First-principles data

crystal & symmetry & case & method & remark & result \\
\hline
O4 Ru1 V1 & No. 65 & - & DFT-PBEsol & - & density of electronic states g(E) within roughly 0.2 eV on either side of the Fermi level 0.589 states/eV per atom \\
Se4 Sn1 Zr1 & - & 2D form, ε$_{yy}$ = +2%, other strain components zero, y in-plane and ⊥ shortest lattice vector & DFT-PBE & - & density of electronic states g(E) within roughly 0.2 eV on either side of the Fermi level 0.193 states/eV per atom \\
Mg1 Pb1 & No. 123 & +3.6% equibiaxial strain in (001) & r²SCAN+D3(BJ) & doubtful: it relaxed to a cell whose proportions differ from the given one's by over 8% & density of electronic states g(E) within roughly 0.2 eV on either side of the Fermi level 0.393 states/eV per atom; mean Fermi speed 13.41 10⁵ m/s; strain energy per atom 15.31 meV/atom; average of the two in-plane principal stresses (tension taken as positive) 1.651 GPa \\
Ba1 Pd5 & No. 191 & strained +4.5% in shear between [11$\bar{2}$0] and [1$\bar{1}$00] & DFT (LDA) & - & density of electronic states g(E) within roughly 0.2 eV on either side of the Fermi level 0.887 states/eV per atom; strain energy per atom 4.654 meV/atom; τ 1.859 GPa \\